Computed values

PBEsol gives the (110) surface of intermetallic NbCo2Ga [Fm-3m, #225] (t_film = 6.2 Å) (remark: doubtful) a largest atomic spin magnetic moment of 0.169 μ_B.

mTASK gives substitutional sodium on the palladium site (site 1 of 3) in tetragonal palladium monosulfide (12.5% Na doping) a computed energy gap between occupied and unoccupied states of 0.000 eV.